Within DFT (r2SCAN), CrPbIO6 [P312] is found to have a ⟨q_Bader⟩(Pb) of 1.58 e, a ⟨q_Bader⟩(Cr) of 1.88 e, a ⟨q_Bader⟩(I) of 3.55 e and a ⟨q_Bader⟩(O) of -1.17 e.
Ni9Cu2Zn [P4/mmm] was studied in DFT (r2SCAN), where its ⟨q_Bader⟩(Ni) equals -0.05 e, its ⟨q_Bader⟩(Cu) equals 0.05 e and its ⟨q_Bader⟩(Zn) equals 0.32 e.
ZnIO4H [Cc] was studied in r²SCAN+rVV10, where its ⟨q_Bader⟩(Zn) equals 1.39 e, its ⟨q_Bader⟩(H) equals 0.60 e, its ⟨q_Bader⟩(I) equals 2.68 e and its ⟨q_Bader⟩(O) equals -1.17 e.
Within r²SCAN+rVV10, Tl3Bi2MnSe6 [C2/m] is found to have a ⟨q_Bader⟩(Tl) of 0.55 e, a ⟨q_Bader⟩(Bi) of 1.13 e, a ⟨q_Bader⟩(Mn) of 1.19 e and a ⟨q_Bader⟩(Se) of -0.85 e.